Ru4HfTiSi4 (#123) | r2SCAN meta-GGA | heat of formation -0.68 eV/atom
niobium digermanide (#70) | AM05 (remark: doubtful: it includes the strain energy of another functional's geometry) | heat of formation -0.42 eV/atom; vs measured: NbGe2 (hexagonal, P6222): formation enthalpy -87.1 kJ/mol (298 K, derived from disproportionation temperature and thermodynamic data)
Zr10AlPb6Sn (#162) | GGA-PBEsol | heat of formation -0.46 eV/atom
SrPbSn2O6 (#121) | AM05 (remark: doubtful: it includes the strain energy of another functional's geometry) | heat of formation -1.87 eV/atom
LiAgTaNbO6 (R3) | MACE-MPA-0 (machine-learned potential) | heat of formation -2.39 eV/atom
SrSnRhO4 (I4mm) | MACE-MPA-0 (machine-learned potential) | heat of formation -1.54 eV/atom
ZrTi3N4 (#221) | r2SCAN meta-GGA | heat of formation -1.90 eV/atom
SnZnSeTe (P3m1) | GGA-PBE | heat of formation -0.33 eV/atom
TiSnSe4 (P2/m) | PBE+D3(BJ) | heat of formation -0.68 eV/atom
tungsten trisulphide (#221) | PBE+D3(BJ) | heat of formation -0.07 eV/atom
Sr2HfNbO6 (#123) | GGA-PBE (remark: doubtful: it includes the strain energy of another functional's geometry) | heat of formation -3.06 eV/atom
Ga3AlAs2P2 (Cm) | GGA-PBEsol | heat of formation -0.40 eV/atom